Task: estimate the MACE-MPA-0 (machine-learned potential) result for Co2 Cu1 Ni1 (space group I4/mmm, tetragonal).
Answer: softest optical mode frequency at q = 0 (negative if unstable) 168.5 cm⁻¹

Q: What does SevenNet-0+D3(BJ) (machine-learned potential) give for Hf2ZrSe6 (space group P-3m1)?
A: The softest optical mode frequency at q = 0 (negative if unstable) is 18.75 cm⁻¹.

Q: What does PET-OMAD-S (machine-learned potential) give for ScGa4AlN6 (space group P3m1)?
A: The softest optical mode frequency at q = 0 (negative if unstable) is 60.29 cm⁻¹.

Q: What does DFT (PBEsol) give for CaMg2Bi2 (space group P-3m1) (+0.5% biaxial strain in the (0001) plane)?
A: The softest optical mode frequency at q = 0 (negative if unstable) is 57.06 cm⁻¹.

Task: estimate the vdW-DF-C09 result for Si1 Sn1 (space group Pmma, orthorhombic).
Answer: softest optical mode frequency at q = 0 (negative if unstable) -90.12 cm⁻¹

Task: estimate the CHGNet 0.3.0 (machine-learned potential) result for NaO4I (space group I41/a) (+2.4% uniaxial strain along [110]).
Answer: softest optical mode frequency at q = 0 (negative if unstable) 82.71 cm⁻¹

Task: estimate the DFT (PBEsol) result for Be1 Cd1 Cl1 N1 (space group P3m1, trigonal) (10 GPa).
Answer: softest optical mode frequency at q = 0 (negative if unstable) 74.31 cm⁻¹

Task: estimate the DFT (PBEsol) result for Al2 N1 P1 (space group P3m1, trigonal) (+4.5% shear deformation between [0001] and [1-100]).
Answer: softest optical mode frequency at q = 0 (negative if unstable) 145.1 cm⁻¹

Task: estimate the DFT (PBE) result for hcp cobalt metal (space group P6₃/mmc, hexagonal) (biaxial ε∥ = +1.6%, (0001) plane).
Answer: softest optical mode frequency at q = 0 (negative if unstable) 148.7 cm⁻¹

Q: What does PET-OMAD-S (machine-learned potential) give for Mo2TiN3 (space group P2/m)?
A: The softest optical mode frequency at q = 0 (negative if unstable) is -255.0 cm⁻¹.

Q: What does SevenNet-0 (machine-learned potential) give for LiAgF2 (space group P4/mmm)?
A: The softest optical mode frequency at q = 0 (negative if unstable) is -198.3 cm⁻¹.

Q: What does PW91 give for Br1 Cd4 P1 Te2 (space group Pmm2, orthorhombic)?
A: The softest optical mode frequency at q = 0 (negative if unstable) is 23.17 cm⁻¹.

Q: What does rev-vdW-DF2 give for Br2 Ge3 I4 (space group P-3m1, trigonal)?
A: The softest optical mode frequency at q = 0 (negative if unstable) is 15.08 cm⁻¹.

Task: estimate the PET-OMat-S (machine-learned potential) result for Bi2 Fe1 O6 Sc1 (space group R3, rhombohedral) (remark: not the ground state).
Answer: softest optical mode frequency at q = 0 (negative if unstable) 82.08 cm⁻¹

Q: What does DFT (PBEsol) give for Al1 N3 Ti4 (space group P6₃/mmc, hexagonal) (biaxial ε∥ = +1%, (0001) plane)?
A: The softest optical mode frequency at q = 0 (negative if unstable) is 68.75 cm⁻¹.

Q: What does vdW-DF2 give for CuPt-ordered Ga2PAs (space group R3m) (+1.5% biaxial strain in the (11-20) plane)?
A: The softest optical mode frequency at q = 0 (negative if unstable) is 68.19 cm⁻¹.

Task: estimate the GFN1-xTB (tight binding) result for indium mononitride (3 GPa).
Answer: softest optical mode frequency at q = 0 (negative if unstable) 66.19 cm⁻¹

Task: estimate the MACE-MPA-0 (machine-learned potential) result for Al3SbAs2 (space group P3m1).
Answer: softest optical mode frequency at q = 0 (negative if unstable) 55.24 cm⁻¹

Task: estimate the PET-OMAD-S (machine-learned potential) result for zinc silicon nitride (space group P3m1, trigonal) (3 GPa).
Answer: softest optical mode frequency at q = 0 (negative if unstable) 172.8 cm⁻¹

Q: What does PET-OMat-S (machine-learned potential) give for Mo1 S4 Zr1 (space group Cmmm, orthorhombic)?
A: The softest optical mode frequency at q = 0 (negative if unstable) is 47.45 cm⁻¹.

Task: estimate the SevenNet-l3i5 (machine-learned potential) result for L1₀-ordered AuAg (biaxial ε∥ = +1%, (100) plane).
Answer: softest optical mode frequency at q = 0 (negative if unstable) 87.51 cm⁻¹

Q: What does DFT-LDA give for rutile tin(IV) oxide (space group P4₂/mnm, tetragonal)?
A: The softest optical mode frequency at q = 0 (negative if unstable) is 52.46 cm⁻¹.

Task: estimate the MACE-MPA-0 (machine-learned potential) result for columbite titanium(IV) oxide (+1.6% [001] uniaxial strain).
Answer: softest optical mode frequency at q = 0 (negative if unstable) 99.65 cm⁻¹

Task: estimate the MACE-MPA-0 (machine-learned potential) result for TiWO5 (space group Amm2).
Answer: softest optical mode frequency at q = 0 (negative if unstable) -364.6 cm⁻¹